When Fe4ScB2 (space group Cmmm) is calculated with r2SCAN meta-GGA, the colour CIELAB (L*) is 79, the colour CIELAB (a*) is 0.00, the colour CIELAB (b*) is 2 and the colour CIELAB (C*) is 2.

When La4Ca2Sb3N2 (space group I4/mmm) is calculated with r2SCAN+rVV10, the colour CIELAB (L*) is 63, the colour CIELAB (a*) is 2, the colour CIELAB (b*) is -6 and the colour CIELAB (C*) is 6.

We ran r2SCAN meta-GGA on Co3Y4Ge8 (space group Pmm2) and found that its colour CIELAB (L*) is 72, its colour CIELAB (a*) is -1, its colour CIELAB (b*) is -1 and its colour CIELAB (C*) is 2.

We ran r2SCAN meta-GGA on Ba3Zn3Bi (space group P63/m) and found that its colour CIELAB (L*) is 72, its colour CIELAB (a*) is 1, its colour CIELAB (b*) is -5 and its colour CIELAB (C*) is 5.